r²SCAN with HSE06 band edges predicts that a Co_Y center in YAl3N4 [#8] (an ordered alloy, with the pure elements as reservoirs) (remark: not checked against measurements) has a midgap formation energy of 2.78 eV and a most stable charge state with the Fermi level at midgap of 0.00 e. r²SCAN+rVV10 predicts that the reaction Si-CH3 + HF → Si-F + CH4 of one molecule with one Si-CH3 bond in porous organosilicate glass (SiCOH) with two methyl groups to three Si (modelled as Si27C18O45H54) (at one 1.84 Å bond picked for a low transition state, with the attacked Si bonded to O at 1.62, O at 1.62, O at 1.63 and C at 1.84 Å, and the leaving C to H at 1.09, H at 1.09, H at 1.10 and Si at 1.84 Å at angles of 110°, 111° and 111° to the bond) (remark: the glass is a bond-switching model) has a ΔZPE of the pre-reaction complex (vs. free molecule + bare glass) of 0.08 eV, a transition-state ΔZPE with respect to the free molecule and the bare glass of -0.02 eV and a ZPE of products minus ZPE of reactants (free gas and empty glass as reactants, by-product removed to the gas phase) of 0.04 eV.